Within WC, NaCP (Cm) (at 0.5 GPa) (remark: doubtful) is found to have a hole mass (harmonic mean over directions) of 1.663 m_e.

C6H8B2O4 (P-1) was studied in HSE06+D3(BJ) (remark: doubtful), where its hole mass (harmonic mean over directions) equals 1.515 m_e.

AlFeH$_{6}$K (P312, #149) was studied in HSE06 (remark: doubtful), where its hole mass (harmonic mean over directions) equals 9.075 m_e.

orthorhombic Ba$_{2}$In$_{2}$O$_{5}$ (-2% uniaxial deformation along [010]) was studied in r2SCAN+D3(BJ) (remark: doubtful), where its hole mass (harmonic mean over directions) equals 0.692 m_e.

C₅H₅ClIAs (P2₁/m) (at 1 GPa) was studied in r²SCAN (remark: doubtful), where its hole mass (harmonic mean over directions) equals 2.581 m_e.

Ga$_{6}$InP$_{7}$ (I$\bar{4}$m2, #119) (-1% equibiaxial strain in (110)) was studied in r²SCAN, where its hole mass (harmonic mean over directions) equals 0.254 m_e, its energy relative to the unstrained cell equals 2.037 meV/atom and its mean in-plane stress, positive in tension equals -1.455 GPa.

C17H22B10 (P-1) (at 6 GPa) was studied in rVV10 (remark: doubtful: the cell isn't fully relaxed), where its hole mass (harmonic mean over directions) equals 2.313 m_e.

Within GGA-PBEsol, orthorhombic O$_{3}$W (Pbcn, #60) (at 8 GPa) (remark: doubtful: the result may have an error that comes from the set-up or the analysis) is found to have a hole mass (harmonic mean over directions) of 1.863 m_e.

Within r²SCAN, B-O$_{5}$Ta$_{2}$ (C2/c, #15) (-1% equibiaxial strain in (100)) is found to have a hole mass (harmonic mean over directions) of 3.795 m_e, an energy relative to the unstrained cell of 2.555 meV/atom and a mean in-plane stress, positive in tension of -3.058 GPa.

C$_{34}$H$_{44}$ (P$\bar{1}$, #2) (at 4.5 GPa) was studied in rVV10 (remark: doubtful), where its hole mass (harmonic mean over directions) equals 3.195 m_e.

Within GGA-PBEsol, BiNbO$_{6}$Pb$_{2}$ (C2/m, #12) is found to have a hole mass (harmonic mean over directions) of 0.485 m_e and a median energy of the optical transitions of 4.977 eV.

Cu$_{2}$S$_{2}$Se$_{2}$SiZn (Fmm2, #42) (at 12 GPa) was studied in HLE16 (remark: doubtful), where its hole mass (harmonic mean over directions) equals 0.634 m_e.